HSE06@PBE run on ordered Ga₀.₅Al₀.₅N (R3m, #160) finished: calculated VBM–CBM gap = 3.80 eV
PBEsol run on FeB-type TiSi (Pnma), (001) surface, 7.5 Å film finished: average DOS within approximately ±0.2 eV of the Fermi level = 1.063 states/eV per atom
r2SCAN run on Ni₂PtCoSi₄ (Pm, #6) finished: lattice parameter a = 5.180 angstrom, b-axis lattice constant = 3.368 angstrom, unit cell dimension c = 5.785 angstrom, lattice angle β of the conventional cell = 90.12 °
PBEsol run on ZnAg₃ (Pm3̄m, #221), (111) slab, film thickness 4.6 Å finished: average distance from each atom to its closest neighbor = 2.759 angstrom, slab thickness between the outermost nuclei = 2.347 angstrom, closest atom–atom distance = 2.759 angstrom